Simulation summary

| crystal | case | method | remark | result |
|---|---|---|---|---|
| Ta(NMe2)5 adsorbed on fluorinated β-Ga2O3(010), with 2.9 terminal F and 8.7 bridging F per nm² | molecularly adsorbed at 0.73 per nm² | r2SCAN+rVV10 | partly dissociated, with a bond stretched by over 18%; the surface is metastable, as it has a lower form; a bond of the surface opens | deformation energy of the surface 2.95 eV; deformation energy of the adsorbate 3.16 eV; interaction energy of the deformed adsorbate and surface -9.08 eV; nonlocal dispersion term of the adsorption energy -1.08 eV |
| adsorbed CO$_{2}$ on fluorinated bixbyite-phase In$_{2}$O$_{3}$(111) with a bridging F density of 3.4 nm⁻² | molecularly adsorbed at 0.56 per nm² | r2SCAN+rVV10 | a bond of the surface opens | deformation energy of the surface 1.31 eV; deformation energy of the adsorbate 2.62 eV; interaction energy of the deformed adsorbate and surface -4.47 eV; nonlocal dispersion term of the adsorption energy -0.22 eV; zero-point energy change on adsorption 0.07 eV; highest harmonic wavenumber of the adsorbate 1653 cm-1 |
| Hf(NMe2)4 adsorbed on hydroxylated monoclinic ZrO2(-111), with 2.3 terminal OH, 2.3 bridging OH and 2.3 H2O per nm² | molecularly adsorbed at 0.75 per nm² | r2SCAN+rVV10 | partly dissociated, with a bond stretched by over 18%; at best metastable, as a reacted form is lower in r2SCAN+rVV10; a bond of the surface opens | deformation energy of the surface 2.34 eV; deformation energy of the adsorbate 3.89 eV; interaction energy of the deformed adsorbate and surface -7.99 eV; nonlocal dispersion term of the adsorption energy -1.21 eV |
| EtSH adsorbed on Ge(111), with one H on each top Ge atom | molecularly adsorbed at 0.80 per nm² | r2SCAN+rVV10 | - | deformation energy of the surface 0.01 eV; deformation energy of the adsorbate 0.00 eV; interaction energy of the deformed adsorbate and surface -0.27 eV; nonlocal dispersion term of the adsorption energy -0.19 eV |